Task: estimate the MS-B86bl result for Ca2PdZn2 (Immm) (remark: doubtful: it includes the strain energy of another functional's geometry).
Answer: enthalpy of formation -0.42 eV/atom

Q: What does r2SCAN give for rhombohedral MoZrNbN2 (molybdenum zirconium niobium nitride) (#160)?
A: The enthalpy of formation is -1.10 eV/atom.

Task: estimate the r2SCAN result for ThSi2-type yttrium disilicide.
Answer: enthalpy of formation -0.58 eV/atom

Task: estimate the PET-OMat-S (machine-learned potential) result for triclinic Ag3Ga2InSeS5 (#1).
Answer: enthalpy of formation -0.48 eV/atom

Q: What does r2SCAN+rVV10 give for orthorhombic InAgO (indium silver oxide) (#67) (remark: doubtful: it includes the strain energy of another functional's geometry)?
A: The enthalpy of formation is -0.39 eV/atom.

Q: What does HSE06 give for InBPSb (Pmmm) (remark: doubtful: it includes the strain energy of another functional's geometry)?
A: The enthalpy of formation is 1.01 eV/atom.

Q: What does PBEsol give for monoclinic ZnAl2SnN4 (zinc aluminum tin nitride) (#8)?
A: The enthalpy of formation is -0.71 eV/atom.

Task: estimate the SCAN+rVV10 result for monoclinic HfZrS2Se2 (#8) (remark: doubtful: it includes the strain energy of another functional's geometry).
Answer: enthalpy of formation -1.66 eV/atom

Q: What does PBEsol give for tetragonal Pd-Cu-Ag-Sn compound Pd4CuAgSn2 (#129)?
A: The enthalpy of formation is -0.42 eV/atom.

Task: estimate the r2SCAN result for Fe4As3PSe4 (P-1) (P-1 order with 40% unlike pairs).
Answer: enthalpy of formation -0.22 eV/atom

Q: What does RPA@r2SCAN give for LaYFe2CSi2 (Cm)?
A: The enthalpy of formation is -0.59 eV/atom.

Q: What does PBEsol give for tetragonal Fe-Pt-Zn compound Fe2Pt5Zn (#139) (ferromagnetic)?
A: The enthalpy of formation is -0.28 eV/atom.

Task: estimate the optB86b-vdW result for hexagonal Ta-Au compound TaAu2 (#191).
Answer: enthalpy of formation -0.07 eV/atom

Task: estimate the PBEsol result for tetragonal Ag-In-Sn compound Ag12InSn2 (#87).
Answer: enthalpy of formation -0.04 eV/atom

Q: What does MACE-MPA-0 (machine-learned potential) give for tetragonal Hf-Mo-W-Pb compound Hf4MoWPb2 (#123) (remark: doubtful: it relaxed to a cell whose proportions differ from the given one's by over 8%)?
A: The enthalpy of formation is -0.05 eV/atom.

Task: estimate the MACE-MPA-0+D3(BJ) (machine-learned potential) result for rhombohedral perovskite lanthanum aluminate.
Answer: enthalpy of formation -3.58 eV/atom
As measured, LaAlO3 (R-3c) has a formation enthalpy of -3588 kJ/mol for La2Al2O6 (298 K).

Q: What does PET-OMat-S (machine-learned potential) give for orthorhombic V-Cr compound V3Cr5 (#65)?
A: The enthalpy of formation is -0.07 eV/atom.

Q: What does TPSS give for monoclinic AgAlSe2O8 (#12) (remark: doubtful: it includes the strain energy of another functional's geometry)?
A: The enthalpy of formation is -0.99 eV/atom.

Q: What does MS-PBEl give for orthorhombic Ag3BrI2 (#44)?
A: The enthalpy of formation is -0.26 eV/atom.

Q: What does PBEsol give for Ca6SbP5 (P31m)?
A: The enthalpy of formation is -1.04 eV/atom.

Q: What does PBEsol give for cubic NaReF6 (sodium rhenium fluoride) (#225)?
A: The enthalpy of formation is -2.31 eV/atom.

Task: estimate the HSE06 result for tetragonal BeAg2SiTe4 (#121) (remark: doubtful: it includes the strain energy of another functional's geometry).
Answer: enthalpy of formation -0.19 eV/atom

Task: estimate the PBEsol result for tetragonal TiHfCN (#123) (remark: doubtful: two programs disagree under PBEsol).
Answer: enthalpy of formation -1.49 eV/atom

Q: What does HSE06 give for orthorhombic Sc5PTe4 (#71)?
A: The enthalpy of formation is -1.36 eV/atom.